DFT results

* reaction MoCl$_{5}$(g) + 5/2 SiH$_{4}$(g) → Mo(s) + 5/2 SiCl$_{2}$(g) + 5 H$_{2}$(g): ωB97M-V with measured sublimation enthalpies (remark: this method missed its lab check) reaction enthalpy at 298 K -1.49 eV
* reaction Ru(C6H6)(chd)(g) + 12 NH3(g) → Ru(s) + 12 HCN(g) + 19 H2(g), chd: 1,3-cyclohexadiene: CCSD(T) with measured sublimation enthalpies reaction enthalpy at 298 K 19.44 eV